DFT results

Calculations on InGaTe2 [I222] with WC (remark: doubtful: the gap is so narrow that the bands may be crossed or inverted) yield a computed E_gap of 0.03 eV.